DFT results

When AlPO4 (phase not stated) is measured, the optical gap is 8.1 eV. beta-berlinite (aluminium phosphate) was studied in hybrid DFT (HSE06), where its computed smallest direct gap equals 7.44 eV and its computed energy gap including spin-orbit interaction equals 7.41 eV. monoclinic C13H9NOS (P21) was studied in hybrid DFT (HSE06), where its computed smallest direct gap equals 3.34 eV and its computed energy gap including spin-orbit interaction equals 3.29 eV. Within r²SCAN+U, monoclinic MnO8RaS2 (C2/m) is found to have a computed smallest direct gap of 4.84 eV and a computed energy gap including spin-orbit interaction of 4.68 eV. orthorhombic sodium plutonium oxide (NaPuO3) (Pnma) was studied in hybrid DFT (HSE06), where its computed smallest direct gap equals 1.94 eV. monoclinic sodium lithium chromium bromide (Na3Li3CrBr8) (C2/m) was studied in hybrid DFT (HSE06), where its computed smallest direct gap equals 2.80 eV. monoclinic O11Te4Y2 (C2/c) was studied in hybrid DFT (HSE06), where its computed smallest direct gap equals 4.73 eV, its computed energy gap including spin-orbit interaction equals 4.62 eV and its computed direct gap Eg,dir with spin-orbit coupling included equals 4.71 eV. trigonal HgI6Sb2 (P-31m) was studied in r²SCAN+rVV10, where its computed smallest direct gap equals 0.96 eV and its computed energy gap including spin-orbit interaction equals 0.76 eV. Within hybrid DFT (HSE06), CsV2AsO8 (P-3) is found to have a computed smallest direct gap of 4.31 eV and a computed energy gap including spin-orbit interaction of 4.22 eV.